crystal & symmetry & system & functional & Cl vacancy migration barrier for 3D diffusion (HSE06) [eV] \\
\hline
TlPbCl$_{3}$ (thallium lead chloride) & Pnma, no. 62 & ion: Cl, by: vacancy, directions: 3 & a search for hops corrected in HSE06 (with a learned potential, which alone relaxed some or all structures) & 0.19 \\